the gas-phase reaction SiMe3(OMe) + HF → SiMe3F + MeOH was studied in PBE0-D3(BJ) (remark: not checked against measurements), where its reaction enthalpy at 298 K equals -44.4 kJ/mol and its reaction entropy at 298 K and 1 bar equals 12 J/(mol K).
Within scalar-relativistic CCSD(T), a pair of neutral Ne and Xe atoms in vacuum (pair energy minus the sum of the isolated-atom energies, lowest state found) (remark: the same calculation in r2SCAN missed its lab check on noble gases' repulsion below 80 eV) is found to have an interaction energy (0.2 Å apart) of 9633.3 eV, an interaction energy (0.25 Å apart) of 5940.0 eV, an interaction energy (0.3 Å apart) of 3945.1 eV, an interaction energy (0.35 Å apart) of 2757.7 eV, an interaction energy (0.4 Å apart) of 1967.5 eV and an interaction energy (0.5 Å apart) of 1052.9 eV.
The nearest metal to an H on metal at an O vacancy holding one H (charge +1) in a-InGaZnO4 cooled at a rate of 3 × 10¹² K/s was studied in r2SCAN (remark: such values missed their lab check; a learned potential made the glass; some sites include a lasting rearrangement of the glass), where its size of the quadrupole coupling C_Q of ⁶⁷Zn (mean over 7 sites where that is Zn) equals 22.2 MHz, its size of the quadrupole coupling C_Q of ⁶⁷Zn (lowest of 7 sites where that is Zn) equals 9.8 MHz, its size of the quadrupole coupling C_Q of ⁶⁷Zn (highest of 7 sites where that is Zn) equals 29.7 MHz and its scatter (1σ) of the size of the quadrupole coupling C_Q of ⁶⁷Zn (over 7 sites where that is Zn) equals 6.9 MHz.
Within r²SCAN with half a core hole, an O atom (neighbours Ga at 1.84 Å (which has 4 O), Ga at 1.90 Å (5 O), Ga at 1.91 Å (3 O); 3.06 Å from the defect) at an O vacancy (charge 0; the missing O was bonded to 3 Ga; nearest metals Ga at 1.5 Å, Ga at 1.7 Å, Ga at 2.2 Å, Ga at 3.3 Å and Ga at 3.5 Å) in am-Ga2O3 (convolved with a 1 eV broadening function, energies calibrated on the observed peak of ZnO) (remark: not checked against measurements; a learned potential made the glass) is found to have a peak cross-section of the O K-edge absorption (1st of 2 peaks) of 1.24 Mb and a peak cross-section of the O K-edge absorption (2nd of 2 peaks) of 0.70 Mb.
interstitial H2 in an amorphous In–Ga–Zn oxide with atomic ratio In:Ga:Zn = 1:1:4 (mean over sites beside voids) was studied in HISS + transition-state theory with r²SCAN prefactors (remark: a learned potential made the glass; not checked against measurements), where its log10 of the lowest-barrier hop's rate per second (charge 0, H2 moves to another place, at 100 °C) equals -0.2, its log10 of the lowest-barrier hop's rate per second (charge 0, H2 moves to another place, at 250 °C) equals 3.3 and its log10 of the lowest-barrier hop's rate per second (charge 0, H2 moves to another place, at 400 °C) equals 5.3.
Within r²SCAN+rVV10//rev-vdW-DF2, a (101) slab of hafnium monosilicide (HfSi) in Pnma, no. 62 (outer planes as cut: Si/Hf/Hf/Hf at depths of 0.0/0.1/1.1/1.5 Å, axes: 6.9 × 3.8 × 5.2 Å) (remark: not checked against measurements) is found to have a work function of 4.3 eV.
a free-standing (011) film of 8 cation layers cut from polar orthorhombic (Pca21) Hf0.5Zr0.5O2 (polar axis c, Hf and Zr in alternate planes, with 3 × (O replaced by 2 F) on each face per 37 Å² cell) was studied in LDA on r²SCAN+rVV10 geometries (remark: not checked against measurements; includes the effect of the field from its faces' net charge; rough, as the bare film leaves this phase), where its energy change from the bare film (per O replaced by 2 F, taking up HF and giving off H2O, negative if favorable) equals -1.802 eV.
Within LAK on r²SCAN geometries, an In atom (bonded to 4 O; 3.79 Å from the defect) at interstitial H (charge +1; as a hydroxyl; nearest metals In at 2.6 Å, In at 2.6 Å, In at 3.0 Å, Ga at 3.2 Å and In at 3.8 Å) in a-InGaZnO (In:Ga:Zn = 3:1:1) (remark: such values missed their lab check, which had only other elements; a learned potential made the glass) is found to have a quadrupole coupling C_Q of ¹¹⁵In of 198 MHz.
An O atom (bonded to 1 In and 2 Ga; 3.39 Å from the defect) at an O vacancy holding one H (charge -1; as H on metal; the missing O was bonded to 3 In; nearest metals In at 1.7 Å, In at 1.9 Å, In at 2.4 Å, Ga at 3.4 Å and In at 3.4 Å) in indium gallium oxide (amorphous, 1 In per 1 Ga) was studied in r2SCAN (remark: such values missed their lab check; a learned potential made the glass; metals trap two of the electrons, and in HSE06 such forms are almost never as stable as charge +1), where its quadrupole coupling C_Q of ¹⁷O equals 5.36 MHz and its field-gradient asymmetry η equals 0.35.
Sc-substituted wurtzite AlN (16.7% of all cation sites) with neighboring c-plane cation layers filled one by one (σ = 0, Al40Sc8N48 supercell) was studied in HSE06 (remark: this method missed its lab check), where its calculated band gap (counting any defect levels) equals 4.9 eV.
A hydrogen–hydrogen defect pair (H_i–H_i) in h-boron nitride (at the measured lattice, charge -1, spin 1/2, about C2h symmetry, nucleus: N with 3 B at 1.43 to 1.50 Å, 2.14 Å from the atom with the most spin, mean of 2 alike) was studied in HSE06 (remark: this charge is never the stable one), where its principal ¹⁴N hyperfine value (smallest in size) equals 1.03 MHz, its principal ¹⁴N hyperfine value (middle in size) equals -1.44 MHz, its principal ¹⁴N hyperfine value (largest in size) equals -1.67 MHz and its core-polarization part of the isotropic ¹⁴N hyperfine coupling equals -0.29 MHz.
Tetrakis(dimethylamido)hafnium adsorbed on a full inhibitor layer of bis(dimethylamino)dimethylsilane (bound by SiMe2(NMe2)2 + H* → SiC4H12N* + C2H7N; 2.0 per nm²), less one molecule per cell, on amorphous TiO2 with 4.1 OH per nm² (1.46 nm² cell, gas at 10 Pa) was studied in transition-state theory on r²SCAN+rVV10 (remark: not checked against measurements; one patch of a glass that a learned potential made; with estimated vibrations), where its log10 of the equilibrium fractional coverage by the intact molecule, ignoring reactions (250 °C) equals -0.3.